Simulation summary

transition-state theory on HSE06-D3(BJ)//r2SCAN+rVV10 gives the etch step (*O)SiF3 + H2O(g) → *OH + SiF3(OH)(g) (H2O breaking the last Si-O back bond; once the site has reacted with 1 HF) on a-SiO2 (4.1 F/nm²) (at the Si that starts bonded to F at 1.56, F at 1.57, F at 1.57 and O at 1.61 Å, whose 1.61 Å bond breaks, 1.45 nm² cell) (remark: r2SCAN+rVV10 missed its lab check on barriers; one patch of a glass that a learned potential made; one site of one small amorphous model; the surface is metastable, as it has a lower form) a log10(r/s⁻¹) for barrier crossing per vacant site from the gas at 1 Torr and 25 °C of -8.9, a log10(r/s⁻¹) for barrier crossing per vacant site from the gas at 1 Torr and 250 °C of -4.2, a log10(r/s⁻¹) for barrier crossing per vacant site from the gas at 1 Torr and 600 °C of -1.6, a log10 of the rate constant in s⁻¹ for passage from the adsorbed state through the TS at 25 °C of -2.1 and a log10 of the rate constant in s⁻¹ for passage from the adsorbed state through the TS at 250 °C of 3.9.
transition-state theory on HSE06-D3(BJ)//r2SCAN+rVV10 with a CCSD(T) cluster correction gives the reaction SiH3CH3(g) + H* → SiH2CH3* + H2(g) (exchange with a surface group; the molecule's Si atom gives one of its own H atoms to the leaving group, and takes the surface's) at a surface Si atom on H/Si(110) (1.25 nm² cell) (remark: not checked against measurements; a lower path may exist) a log10(r/s⁻¹) per free site from the gas at 1 Torr and 400 °C of -14.7, a log10(r/s⁻¹) per free site from the gas at 1 Torr and 600 °C of -10.3, a log10(r/s⁻¹) per free site from the gas at 1 Torr and 800 °C of -7.4, a log10(r/s⁻¹) per free site from the gas at 1 Torr and 1000 °C of -5.5 and a lg(k/s⁻¹) for passage over the barrier from the adsorbed state at 400 °C of -6.6.